Computed values

compound  functional  singlet-minus-triplet energy difference [eV]
OV⁰ in 3C-SiC at (+0.3, +0.3, 0)% strain  r²SCAN with broken-symmetry determinants  0.19